First-principles data

Calculations on a (10-11)-oriented surface of Mg<sub>4</sub>Cu<sub>15</sub>Ag<sub>5</sub>CdZn<sub>15</sub> [R-3m] with r²SCAN yield an E<sub>surf</sub> of 1.24 J m⁻².

With r²SCAN, we obtain for the (001) surface of ScHf3N [Pmn21] an E<sub>surf</sub> of 2.06 J m⁻².

With r2SCAN+rVV10, we obtain for a (01-15)-oriented surface of MgTe [R-3m] an E<sub>surf</sub> of 0.58 J m⁻².

With r²SCAN, we obtain for the (211) surface of LuMgZn2 [Fm-3m] an E<sub>surf</sub> of 1.38 J m⁻².

With r²SCAN, we obtain for a (0001)-oriented surface of CsB<sub>2</sub>C<sub>12</sub> [P6/m] an E<sub>surf</sub> of 0.18 J m⁻².

With r²SCAN, we obtain for a (203)-oriented surface of Cu<sub>4</sub>Ge<sub>11</sub>Te<sub>13</sub> [Cm] (remark: perhaps lowered by a distortion) an E<sub>surf</sub> of 0.25 J m⁻².

With r²SCAN, we obtain for the (071) surface of Cr9C7N2 [Amm2] (no spin) an E<sub>surf</sub> of 3.78 J m⁻².

With r2SCAN+rVV10, we obtain for a (0001)-oriented surface of Sb<sub>2</sub>TeSe<sub>2</sub> [R3m] an E<sub>surf</sub> of 0.18 J m⁻².

With r²SCAN, we obtain for a (103)-oriented surface of WP [P4<sub>2</sub>mc] an E<sub>surf</sub> of 2.04 J m⁻².

With r²SCAN, we obtain for a (010)-oriented surface of Sr<sub>2</sub>CeO<sub>4</sub> [Pbca] an E<sub>surf</sub> of 0.82 J m⁻².

Calculations on a (130)-oriented surface of CaFeCoB<sub>6</sub> [Imm2] with r²SCAN yield an E<sub>surf</sub> of 2.11 J m⁻².

With r²SCAN, we obtain for a (120)-oriented surface of SnGe<sub>7</sub>B<sub>24</sub> [Cm] (remark: may be polar) an E<sub>surf</sub> of 2.09 J m⁻².

With r2SCAN+rVV10, we obtain for a (10-15)-oriented surface of WMoSe<sub>2</sub>S<sub>2</sub> [P-6m2] (remark: may be polar) an E<sub>surf</sub> of 1.14 J m⁻².

With r²SCAN, we obtain for the (001) surface of TaAs4O8F [P4mm] (remark: may be polar) an E<sub>surf</sub> of 0.38 J m⁻².

With r²SCAN, we obtain for a (010)-oriented surface of MnF<sub>2</sub> [Pbcn] an E<sub>surf</sub> of 0.58 J m⁻².

With r²SCAN, we obtain for the (100) surface of Pb2Si3O6(TeO3)2 [P213] an E<sub>surf</sub> of 0.90 J m⁻².

With r²SCAN, we obtain for the (110) surface of La3Sc2Ga3O12 [Ia-3d] (remark: may be polar) an E<sub>surf</sub> of 1.63 J m⁻².

With r²SCAN, we obtain for the monoclinic ZnAlP2N5(010) surface [Cm] an E<sub>surf</sub> of 1.93 J m⁻².

Calculations on the (100) surface of MgI2 [P42/mnm] with r²SCAN yield an E<sub>surf</sub> of 0.09 J m⁻².

With r²SCAN, we obtain for a (111)-oriented surface of Sm<sub>3</sub>Si<sub>6</sub>N<sub>11</sub> [P4bm] an E<sub>surf</sub> of 1.91 J m⁻².

Calculations on a (101)-oriented surface of Na<sub>4</sub>Al<sub>2</sub>TaNbO<sub>10</sub> [Pm] with r²SCAN yield an E<sub>surf</sub> of 1.17 J m⁻².

Calculations on a (100)-oriented surface of Sc<sub>6</sub>Au<sub>5</sub> [Immm] with r²SCAN yield an E<sub>surf</sub> of 1.20 J m⁻².

Calculations on a (10-1)-oriented surface of TaSe<sub>3</sub> [P2<sub>1</sub>/m] with r2SCAN+rVV10 yield an E<sub>surf</sub> of 0.20 J m⁻².

With r²SCAN, we obtain for the (100) surface of LiLaPt2O4 [P42/mmc] an E<sub>surf</sub> of 0.93 J m⁻².